First-principles data

AgCrP2Se6 (space group C2, monoclinic) | r2SCAN+rVV10 and PBEsol+U | strongest infrared line 428 cm-1 | strongest infrared line's intensity 421 km/mol | total infrared intensity 1339 km/mol | highest polar longitudinal frequency 495 cm-1